With r2SCAN+rVV10, we obtain for the (2-1-11) facet of HfTiMnNiSi2 in P31m, trigonal a surface energy of 2.5 J/m2.

With r²SCAN, we obtain for the (331) facet of manganese iron cobalt germanide (MnFeCoGe) in F-43m, cubic a surface energy of 1.9 J/m2.